GGA-PBEsol run on In2SbAs (space group I-42d) (remark: doubtful: the cell and its end members may not have kept one structure) finished: formation energy referenced to the I-4m2 phases of InSb and InAs = -3.129 meV atom⁻¹